DFT results

- F1 Nb5 O12 (Pmma): DFT (r2SCAN) hole mass (along b) 1.2 m_e, hole mass (along a) 6.7 m_e, hole mass (along c) 13 m_e